Within r2SCAN, Zn substituting for Pt in L10 NiPt (P4/mmm) (1 in 16) (remark: doubtful) is found to have a substitution energy of -0.4 eV.
Pd substituting for Pt in V6PtIn (Pm-3) (1 in 4) was studied in HSE06, where its substitution energy equals 1.5 eV.
Mn substituting for V in V2W (Fd-3m) (1 in 16) was studied in r²SCAN+rVV10 (remark: doubtful: it includes the strain energy of another functional's geometry), where its substitution energy equals 0.3 eV.
Within HSE06, W on the Mo site (W_Mo) in MoCu (P4/mmm) (on 1 of 16 sublattice sites) is found to have a substitution energy of 0.3 eV.
Within PET-OMat-S (machine-learned potential), Ca on the Mg site (Ca_Mg) in MgTiZn (P4/nmm) (on 1 of 8 sublattice sites) is found to have a substitution energy of 0.3 eV.
Within r2SCAN, Si on the Zn site (Si_Zn) in ZnWO4 (P2/c) (on 1 of 4 sublattice sites) is found to have a substitution energy of 0.4 eV.
Mn on the Pt site (Mn_Pt) in pyrite-type PtN2 (on 1 of 16 sublattice sites) was studied in vdW-DF-cx (remark: doubtful: it includes the strain energy of another functional's geometry), where its substitution energy equals -0.7 eV.
Within r²SCAN+D3(BJ), Ra substituting for La in a sheet of LaTlI (1 in 8) (remark: doubtful: it includes the strain energy of another functional's geometry) is found to have a substitution energy of 0.3 eV.